Simulation summary

- Pm2GeCl2 in R-3m: r²SCAN+rVV10 (remark: 4f levels left out) E$_{exfol}$ 12.7 meV/Å², exfoliation energy E$_{exf}$ 38 meV per atom, interlayer binding energy for an energetically more favourable stacking 14.2 meV/Å², monolayer E$_{vac}$ − E$_{VBM}$ 4.61 eV
- Ba$_2$Pd$_2$Zn in R$\bar{3}$m, rhombohedral: r²SCAN+rVV10 E$_{exfol}$ 29.2 meV/Å², exfoliation energy E$_{exf}$ 99 meV per atom, interlayer binding energy for an energetically more favourable stacking 33.4 meV/Å², monolayer density of states at the Fermi level 0.38 per eV per atom, work function of the layer 2.51 eV
- BaSn3I8 in R-3m: r²SCAN+rVV10 E$_{exfol}$ 10.5 meV/Å², exfoliation energy E$_{exf}$ 65 meV per atom, interlayer binding energy for an energetically more favourable stacking 10.7 meV/Å²
- SrTcBr$_6$ in C2/m, monoclinic: r²SCAN+rVV10 E$_{exfol}$ 14.0 meV/Å², exfoliation energy E$_{exf}$ 80 meV per atom, monolayer E$_{vac}$ − E$_{VBM}$ 7.07 eV, E$_{vac}$ − E$_{CBM}$ (monolayer) 5.22 eV
- Ba4In2O7 in Cmcm: r²SCAN+rVV10 E$_{exfol}$ 27.3 meV/Å², exfoliation energy E$_{exf}$ 37 meV per atom, monolayer E$_{vac}$ − E$_{VBM}$ 3.01 eV, E$_{vac}$ − E$_{CBM}$ (monolayer) 1.56 eV
- ScIBr in P21/m: r²SCAN+rVV10 E$_{exfol}$ 11.9 meV/Å², exfoliation energy E$_{exf}$ 51 meV per atom, interlayer binding energy for an energetically more favourable stacking 14.2 meV/Å²
- CeAs$_2$O$_6$F$_2$ in P$\bar{3}$m1, trigonal: r²SCAN+rVV10 E$_{exfol}$ 19.7 meV/Å², exfoliation energy E$_{exf}$ 56 meV per atom, monolayer E$_{vac}$ − E$_{VBM}$ 8.69 eV, E$_{vac}$ − E$_{CBM}$ (monolayer) 6.62 eV, layer thickness between outermost atomic planes 6.77 Å
- InAsSe in Pnma, orthorhombic: r²SCAN+rVV10 E$_{exfol}$ 21.8 meV/Å², exfoliation energy E$_{exf}$ 106 meV per atom, monolayer E$_{vac}$ − E$_{VBM}$ 5.56 eV, E$_{vac}$ − E$_{CBM}$ (monolayer) 4.14 eV
- YZrTe$_4$ in P2/m, monoclinic: r²SCAN+rVV10 E$_{exfol}$ 22.2 meV/Å², exfoliation energy E$_{exf}$ 109 meV per atom, monolayer density of states at the Fermi level 0.38 per eV per atom, work function of the layer 5.91 eV, layer thickness between outermost atomic planes 3.72 Å
- SiAs$_2$ in Pbam, orthorhombic: r²SCAN+rVV10 E$_{exfol}$ 19.6 meV/Å², exfoliation energy E$_{exf}$ 61 meV per atom, monolayer E$_{vac}$ − E$_{VBM}$ 5.55 eV, E$_{vac}$ − E$_{CBM}$ (monolayer) 3.83 eV
- CuAsBr in R-3m: r²SCAN+rVV10 E$_{exfol}$ 16.2 meV/Å², exfoliation energy E$_{exf}$ 34 meV per atom, monolayer E$_{vac}$ − E$_{VBM}$ 5.85 eV, E$_{vac}$ − E$_{CBM}$ (monolayer) 5.73 eV, layer thickness between outermost atomic planes 7.98 Å
- BaSrPdAl in R3m, rhombohedral: r²SCAN+rVV10 E$_{exfol}$ 37.2 meV/Å², exfoliation energy E$_{exf}$ 157 meV per atom, monolayer density of states at the Fermi level 0.78 per eV per atom, vacuum level shift ΔE$_{vac}$ across the layer 0.03 eV, M$_{tot}$ (monolayer) 0.06 μB per formula unit
- PtRh2Te6 in P-31m: r²SCAN+rVV10 E$_{exfol}$ 42.9 meV/Å², exfoliation energy E$_{exf}$ 196 meV per atom, monolayer density of states at the Fermi level 0.45 per eV per atom, work function of the layer 5.18 eV, layer thickness between outermost atomic planes 3.00 Å
- HgSn$_2$As$_2$ in R$\bar{3}$m, rhombohedral: r²SCAN+rVV10 E$_{exfol}$ 39.6 meV/Å², exfoliation energy E$_{exf}$ 111 meV per atom, interlayer binding energy for an energetically more favourable stacking 45.1 meV/Å², monolayer density of states at the Fermi level 0.26 per eV per atom, work function of the layer 4.96 eV
- Bi$_2$OS$_2$ in P4/nmm, tetragonal: r²SCAN+rVV10 E$_{exfol}$ 36.9 meV/Å², exfoliation energy E$_{exf}$ 58 meV per atom, monolayer E$_{vac}$ − E$_{VBM}$ 5.10 eV, E$_{vac}$ − E$_{CBM}$ (monolayer) 3.96 eV
- AuSbO$_4$ in Cmmm, orthorhombic: r²SCAN+rVV10 E$_{exfol}$ 31.1 meV/Å², exfoliation energy E$_{exf}$ 104 meV per atom, monolayer E$_{vac}$ − E$_{VBM}$ 7.78 eV